At the r²SCAN+rVV10 level, TiSi2(010) [Fddd] on top of Sb2Te3(0001) shows a shortest nearest-neighbour distance across the interface of 2.79 Å and an interface dipole Δ of -0.0881 eV.
At the r²SCAN+rVV10 with HSE06 band edges level, CdZnTe2(100) [zincblende (110)]/SnTe(110) shows a valence band offset of CdZnTe2 with respect to SnTe of -0.730 eV and a conduction band offset of CdZnTe2 with respect to SnTe of 0.545 eV.
According to r²SCAN+rVV10, rhombohedral BaTiO3(11-20) on top of InP(110) has a work of separation (WoS) of 1.13 J m-2, a shortest nearest-neighbour distance across the interface of 2.21 Å and an interface dipole Δ of -1.87 eV.
According to r²SCAN+rVV10, P4/mmm MnPd(110) on Fm-3m Au(110), fit 3 has a work of separation (WoS) of 2.88 J m-2, a shortest nearest-neighbour distance across the interface of 2.62 Å and a contact potential difference (CPD) of -0.927 eV.